DFT results

Crystal  System  Functional  Remark  Result
oxygen vacancy (V_O) close to the interface between amorphous Al2O3 and amorphous In3GaZn2O8  4.2 Å into the amorphous In3GaZn2O8 from interface 2, at a site bonded to 3 In  HISS  one site in one model; one charge is only metastable; the defect moves or rebonds away from this site; not converged with the cell's size; a lower structure may be missing; the same calculation in HSE06 missed its lab check  Et − Ev (+2/+1), a-In3GaZn2O8 4.40 eV
oxygen interstitial near the heterointerface of an amorphous HfO2 film on amorphous In3GaZn2O8  1.8 Å into the amorphous In3GaZn2O8 from interface 1, bonded to 1 Hf + 1 O at charge +2, bonded to 1 Hf + 2 Zn at charge -2  HISS  one site in one model; the glass itself may hold the carrier; its depth differs with its charge; the same calculation in HSE06 missed its lab check  Et − Ev (+2/0), a-In3GaZn2O8 0.86 eV